DFT results

the gas-phase dissociative ionization e⁻ + RuF3Cl → RuF3⁺ + Cl + 2 e⁻
functional: PBE0-D3(BJ)//ωB97X-D3(BJ)
remark: not checked against measurements; a ground state's spin is unsure
thermodynamic threshold energy at 0 K: 13.09 eV

CF₃O⁻ + CF₃⁺ ion-pair channel of gas-phase CF₃OCF₃ under electron impact, parent molecule: bis(trifluoromethyl) ether
functional: ωB97M-V//ωB97X-D3(BJ)
remark: not checked against measurements
thermodynamic threshold energy at 0 K: 9.04 eV

dissociative electron ionisation of isolated HfCl₂(OH) (products: HfCl₂, OH⁺, 2 e⁻)
functional: B2GP-PLYP-D3(BJ)//ωB97X-D3(BJ)
remark: not checked against measurements; spin-contaminated
thermodynamic threshold energy at 0 K: 18.66 eV

gas-phase dissociative ionization e⁻ + ZnH(tBu) → ZnH⁺ + tBu + 2 e⁻
functional: ωB97M-V//ωB97X-D3(BJ)
remark: not checked against measurements
thermodynamic threshold energy at 0 K: 10.34 eV

gas-phase dissociative ionization e⁻ + nPrOH → nPr⁺ (rearranged) + OH + 2 e⁻, parent molecule: 1-propanol
functional: ωB97M-V//ωB97X-D3(BJ)
thermodynamic threshold energy at 0 K: 11.06 eV

dissociative electron ionisation of an isolated SbCl₂(NCO) molecule into SbCl₂⁺, neutral NCO and 2 outgoing electrons
functional: B2GP-PLYP-D3(BJ)//ωB97X-D3(BJ)
remark: not checked against measurements
thermodynamic threshold energy at 0 K: 11.75 eV

gas-phase dissociative electron attachment e⁻ + Nb(NEt2)2 → Nb(NEt2) + NEt2⁻
functional: r2SCAN-D4//ωB97X-D3(BJ)
remark: not checked against measurements
thermodynamic threshold energy at 0 K: 2.86 eV

formation of the loosely bound complex AlCl₂(NH₃)⁻ and a free Cl atom by DEA to AlCl₃(NH₃) in the gas phase
functional: B2GP-PLYP-D3(BJ)//ωB97X-D3(BJ)
remark: not checked against measurements
thermodynamic threshold energy at 0 K: 3.99 eV

dissociative electron attachment to gas-phase MoCl₅(NCO) yielding MoCl₄(NCO)⁻ + Cl
functional: PBE0-D3(BJ)//ωB97X-D3(BJ)
remark: not checked against measurements
thermodynamic threshold energy at 0 K: -2.67 eV

electron-attachment-induced cleavage of vapor-phase RhCl(PF₃) into neutral Rh(PF₃) and the atomic chlorine anion
functional: PBE0-D3(BJ)//ωB97X-D3(BJ)
remark: not checked against measurements; a ground state's spin is unsure
thermodynamic threshold energy at 0 K: -0.27 eV

gas-phase dissociative ionization e⁻ + Hf(NMe2)2 → Hf(NMe2)⁺ + NMe2 + 2 e⁻
functional: B2GP-PLYP-D3(BJ)//ωB97X-D3(BJ)
remark: not checked against measurements
thermodynamic threshold energy at 0 K: 9.82 eV

gas-phase EI fragmentation RhO₃ + e⁻ → [RhO₂]⁺ + O + 2e⁻
functional: CCSD(T)//ωB97X-D3(BJ)
remark: not checked against measurements
thermodynamic threshold energy at 0 K: 13.02 eV

gas-phase dissociative ionization e⁻ + Rh(Me-amd)(C2H4)2 → Rh(Me-amd)(C2H4)⁺ + C2H4 + 2 e⁻, Me-amd: N,N'-dimethylacetamidinato
functional: ωB97M-V//ωB97X-D3(BJ)
remark: not checked against measurements
thermodynamic threshold energy at 0 K: 7.95 eV

the gas-phase dissociative electron attachment e⁻ + iBu → CH3CH(CH)CH3 + H⁻, parent molecule: isobutyl radical
functional: CCSD(T)//ωB97X-D3(BJ)
remark: not checked against measurements
thermodynamic threshold energy at 0 K: 3.87 eV

gas-phase dissociative ionization e⁻ + GaMeI → GaMe⁺ + I + 2 e⁻
functional: CCSD(T)//ωB97X-D3(BJ)
remark: not checked against measurements
thermodynamic threshold energy at 0 K: 9.50 eV

gas-phase ion-pair formation e⁻ + Te(NMe2)(OH) → Te(NMe2)⁺ + OH⁻ + e⁻
functional: r2SCAN-D4//ωB97X-D3(BJ)
remark: not checked against measurements
thermodynamic threshold energy at 0 K: 8.43 eV